Computed values

monoclinic ZrO2, Ca_Zr–F_O pair, charge 0, spin 1/2, on the O site with 3 Zr at a mean 2.09 Å, about C1 symmetry, nucleus: Zr with 7 O at 2.05 to 2.27 Å, 3.24 Å from the atom with the most spin by r2SCAN on HSE06 geometries (remark: this charge is never the stable one) -> e²qQ/h (⁹¹Zr) -23.6 MHz, N↑ − N↓ in the atom's Voronoi cell -0.003 electrons